DFT results

Within PET-OMat-S (machine-learned potential), neutral Pt on the Nb site (site 2 of 6) in Nb₁₄PtSn (Cmmm, No. 65) (pure-element reservoirs, 32-atom supercell) is found to have an E_f of -1.4 eV.
A (110)-oriented surface of Mg₃AgCu₂ (P4/mmm, No. 123) (4.4 Å thick film) was studied in LDA, where its work function φ equals 3.9 eV.
Within HSE, substitutional Ir on the Ta site in orthorhombic lanthanum tantalate (site fraction 1/4) is found to have a substitution energy of 8.9 eV.
A neutral Ti vacancy in TiAuIn2 (P4/mmm) (32-atom cell, from the pure elements) was studied in MACE-MPA-0 (machine-learned potential), where its E_f equals 0.6 eV.
Within GGA-PBEsol, Ta₄Mn₅NbNi₂ (C2/m, No. 12) is found to have a polycrystalline longitudinal sound velocity of 5.607 km/s, a polycrystalline shear wave velocity of 2.898 km/s and a θ_D from the mean sound velocity of 408.1 K.
Substitutional vanadium on the Si site in AlSiCN (P3m1, No. 156) (site fraction 1/18) was studied in r²SCAN+D3(BJ)-ATM (remark: doubtful: the run may have ended in a false, metastable or unconverged electronic or spin state), where its computed widest band gap in the vicinity of the Fermi level equals 1.838 eV and its computed occupied-unoccupied gap equals 0.000 eV.
Substitutional Sb on the Sn site in PtPd₉Sn₂ (P4/mmm, No. 123) (site fraction 1/8) was studied in HSE, where its electronic density of states near the Fermi level (within about 0.4 eV) equals 0.511 states/eV per atom.
Within LDA, a (110)-oriented surface of PtPd₈As₂ (C2/m, No. 12) (3.8 Å thick film) is found to have a work function φ of 4.9 eV.